Simulation summary

Calculations on an In atom (bonded to 5 O; 3.93 Å from the defect) at interstitial H (charge -1; as H on metal; nearest metals Zn at 1.6 Å, Zn at 1.8 Å, In at 2.7 Å, In at 2.7 Å and Zn at 3.2 Å) in amorphous InGaZnO4 with r2SCAN (remark: such values missed their lab check, which had only other elements; a learned potential made the glass; usually not the lowest form at this charge; includes a lasting rearrangement of the glass) yield a quadrupole coupling constant C_Q of ¹¹⁵In of -129 MHz and an EFG tensor asymmetry of 0.88.